Calculated properties

crystal; symmetry; system; functional; theoretical VBM–CBM gap [eV]
MgGa2Se3Te; P1, #1; -0.75% uniaxial strain parallel to [010]; HSE06 hybrid DFT; 2.57